DFT results

Formula  Symmetry  Case  Theory  Result
Al₃PAs₂  C2, monoclinic  (100) face, 11.9 Å film  hybrid DFT (HSE06)  calculated minimum direct energy gap 1.731 eV
Co₃Cu  P4/mmm, tetragonal  -  DFT (PBEsol)  bulk modulus K 215 GPa